DFT results

Q: What does DFT-PBEsol give for Cd₄HfO₁₂Sn₃ in P1̄, No. 2?
A: The mean electron mass is 0.20 m_e.

Q: What does DFT-HSE06 give for a neutral Sn vacancy in Pt6PdSn in P4/mmm (32-atom cell, from the pure elements) (remark: doubtful: it includes the strain energy of another functional's geometry)?
A: The defect formation energy is 2.94 eV.

Task: estimate the rVV10 result for a sheet of HfPtS₃Se in Pm, No. 6 (2 layers).
Answer: cleavage energy 0.43 J/m2

Q: What does rVV10 give for a sheet of Pt3TeS2Se3 in Cm (3 layers)?
A: The cleavage energy is 0.54 J/m2.

Task: estimate the DFT-HSE06 result for a (100) film of GeScTe (about 10 Å thick (on the ordered crystal's own axes), with S for the outermost Te).
Answer: density of states within about 0.2 eV of the Fermi level 0.229 states/eV per atom

Q: What does r²SCAN+D3(BJ) give for Sb at the Se position (site 2 of 5) in Al₄Ga₄Se₅Te₃ in P3m1, No. 156 (1 in 20)?
A: The substitution energy is 2.36 eV.

Task: estimate the DFT-HSE06 result for InAl2Ga2P3As2 in Cm.
Answer: density 4.104 g/cm³, mean distance to the nearest neighbour 2.396 Å, lattice constant a 20.68 Å, lattice constant b 3.978 Å, lattice constant c 5.634 Å and β of the conventional cell 105.8 °

Task: estimate the DFT-HSE06 result for a (100) film of NbRh5 (about 8 Å thick, with Mo for the outermost Nb).
Answer: work function 4.91 eV

Q: What does DFT-r2SCAN give for B₃CCo₂La₂ in P1, No. 1?
A: The mean distance from B to its nearest neighbour is 1.612 Å.

Task: estimate the DFT-r2SCAN result for Cu at the Ga position in GaInO₃ II (1 in 6).
Answer: lattice constant a 3.349 Å, lattice constant c 11.90 Å, mean distance from the doped site to its 5 nearest neighbours 1.942 Å and change in volume per atom -0.231 %

Task: estimate the DFT-PBEsol result for Ag₃AuPd₄Pt in Imm2, No. 44.
Answer: volume 15.4 Å³/atom

Q: What does DFT-r2SCAN give for vanadium at the Ti position in a sheet of Hf₂Se₆Ti (1 in 4)?
A: The lattice constant a is 6.404 Å, the height between the outermost atoms is 3.095 Å, the mean distance from the doped site to its 6 nearest neighbours is 2.570 Å and the change in area per atom is -0.710 %.

Task: estimate the vdW-DF2 result for C₄Hf₇O₂S₂Zr in Pm, No. 6.
Answer: density of states within about 0.4 eV of the Fermi level 0.268 states/eV per atom

Task: estimate the DD-r²SCANH result for CsRbSb2S4 in C2.
Answer: theoretical widest gap near the Fermi level 3.299 eV and theoretical gap between filled and empty levels 3.299 eV

Q: What does DFT-r2SCAN give for the (101) surface of InGa2Sn in P4/nmm (8.2 Å film)?
A: The density of states within about 0.2 eV of the Fermi level is 0.473 states/eV per atom.

Q: What does DFT-r2SCAN give for the (112̄0) AlCCr₂ surface in R3̄m, No. 166 (5.6 Å film)?
A: The surface energy is 2.10 J/m2.